Calculated properties

CoIrPdY<sub>4</sub> (P2/m, monoclinic) was studied in SevenNet-l3i5 (machine-learned potential), where its V/N equals 23.2 Å^3/atom. ordered Sc<sub>3</sub>Te<sub>0.5</sub>Se<sub>0.5</sub> (Amm2, orthorhombic) was studied in r2SCAN, where its V/N equals 22.5 Å^3/atom. AlBi2Ga5In2P6 (Pm) was studied in PET-MAD-S 1.6 (machine-learned potential), where its V/N equals 24.3 Å^3/atom. HSScSe (Cmc2<sub>1</sub>, orthorhombic) (biaxial ε<sub>∥</sub> = +2%, (010) plane) was studied in rev-vdW-DF2, where its V/N equals 21.9 Å^3/atom. Within PBEsol, PbZn4S3Se2 (Imm2) is found to have a V/N of 22.9 Å^3/atom. Within PET-OMat-S (machine-learned potential), La<sub>2</sub>MgNbO<sub>6</sub> (R-3, rhombohedral) is found to have a V/N of 13.0 Å^3/atom. Hf<sub>3</sub>NbO<sub>8</sub> (Cmmm, orthorhombic) (ε_[001] = +2%, uniaxial) was studied in MACE-MPA-0 (machine-learned potential), where its V/N equals 10.9 Å^3/atom. Ga2Bi2Se5 (P-3m1) was studied in r2SCAN+rVV10, where its V/N equals 25.2 Å^3/atom.